| Compound | System | Functional | Remark | Result |
|---|---|---|---|---|
| amorphous SiO2 with a surface OH density of 4.1 nm⁻² | N atom (in a molecule with no bond to the surface; bonded to 2 H and N; accepting 2 H bonds from O; one of 2 alike) of intact adsorbed N2H4, θ = 0.69 nm⁻² | r²SCAN+rVV10 | one small patch, and a learned potential made the glass; the surface is metastable, as it has a lower form | smallest bond length d(N–H) 1.01 Å; maximum bond distance r_max(N–H) 1.02 Å; internuclear distance of the nitrogen-nitrogen bond 1.43 Å; shortest d(H···A) of the accepted O–H···A hydrogen bonds 1.76 Å; vertical offset Δz from the highest non-H atom of the pre-adsorption surface 0.5 Å |
| β-Si3N4(0001) termination carrying 6.0 NH2 + 6.0 NH per nm² | surface N atom (bonded to 2 H and Si, and to Si of the adsorbate; donating an H bond to N; level with the adsorbate-free surface's top heavy atom) beside the adsorbed product of the step N-H* + N-Si(SiCl3)Cl2* → (N)2Si(SiCl3)Cl* + HCl (earlier: Si2Cl6 binds at N-H and loses Cl as HCl; SiCl3 = trichlorosilyl), θ = 0.67 nm⁻² | r²SCAN+rVV10 | the product may have lower forms | smallest bond length d(N–H) 1.02 Å; maximum bond distance r_max(N–H) 1.03 Å; d(N–Si) 1.78 Å; r(N_surf–Si_ads) 2.07 Å; length of the hydrogen bond donated to nitrogen, measured between H and the acceptor 1.88 Å |
| AlN(0001), with NH2 on three in four of the top Al atoms and NH3 on the rest | surface N atom (bonded to 2 H and Al, and to Mo of the adsorbate; accepting an H bond from N, donating 2 H bonds to N; 0.2 Å above the adsorbate-free surface's top heavy atom) beside intact adsorbed MoO2Cl2, coverage 1.00 per nm² | r²SCAN+rVV10 | the slab has an unscreened polarization field | smallest bond length d(N–H) 1.02 Å; maximum bond distance r_max(N–H) 1.04 Å; d(N–Al) 2.00 Å; r(N_surf–Mo_ads) 2.39 Å; d(H···A) of the H-bond accepted from N 2.31 Å; shortest H···acceptor distance for H-bonds donated to N 1.87 Å |
| amorphous InGaZnO4 with a surface OH density of 6.9 nm⁻² | N atom (bonded to 3 H, and to Ga of the surface; donating an H bond to O) of intact adsorbed NH3, θ = 0.86 nm⁻² | r²SCAN+rVV10 | one small patch, and a learned potential made the glass; the surface is metastable, as it has a lower form | smallest bond length d(N–H) 1.01 Å; maximum bond distance r_max(N–H) 1.03 Å; adsorbate–surface N–Ga bond length 2.12 Å; length of the hydrogen bond donated to oxygen, measured between H and the acceptor 1.87 Å; vertical offset Δz from the highest non-H atom of the pre-adsorption surface -0.3 Å |